Q: What does r²SCAN give for In2NiRh4Zn [P4/mmm]?
A: The fractional change in magnetic moment per fractional change in volume is 0.57 and the bulk modulus B is 187 GPa.